Calculated properties

thermal ALD of TiSi2 on Si-terminated C49-TiSi2(021) (axes a < c < b) from TiCl4, then SiHCl3, then H2, doses: 10 Pa for 2 s then 100 Pa for 10 s then 100 Pa for 10 s, with 5 s purges by a mean-field microkinetic model on optB88-vdW//rev-vdW-DF2 (worse than guessing on published processes) (remark: this model missed its lab check; saturation is unsure, as dense layers rebuild the surface; no growth of TiSi2, with solid TiCl3 favoured; that may be false, as this functional puts deposition too far uphill; not yet steady) → net Si GPC at 100 °C -0.0055 atoms/nm², net Ti GPC at 100 °C 0.00 atoms/nm²
thermal ALD process for WSi2 with WO2Cl2 as the first precursor and SiH2Cl2 as the second reactant on Si-terminated tetragonal WSi2(112), doses: 10 Pa for 2 s then 100 Pa for 10 s, with 5 s purges by a mean-field microkinetic model on rev-vdW-DF2 (worse than guessing on published processes) (remark: this model missed its lab check; some by-products' volatility is assumed; saturation is unsure, as dense layers rebuild the surface; no growth of WSi2, with solid SiO2 favoured; that may be false, as this functional puts deposition too far uphill; not yet steady) → net Si GPC at 300 °C 0.022 atoms/nm², net W GPC at 300 °C 0.010 atoms/nm², net Si GPC at 400 °C 0.00 atoms/nm², net W GPC at 400 °C 0.00 atoms/nm²
thermal ALD of TaSi2 on Si-terminated TaSi2(10-12) from TaCl5, then Si2Cl6, then H2, doses: 10 Pa for 2 s then 100 Pa for 10 s then 100 Pa for 10 s, with 5 s purges by a mean-field microkinetic model on optB88-vdW//rev-vdW-DF2 (worse than guessing on published processes) (remark: this model missed its lab check; some by-products' volatility is assumed; no growth of TaSi2; that may be false, as this functional puts deposition too far uphill; not yet steady) → net Si GPC at 200 °C -0.085 atoms/nm², net Ta GPC at 200 °C 0.00 atoms/nm²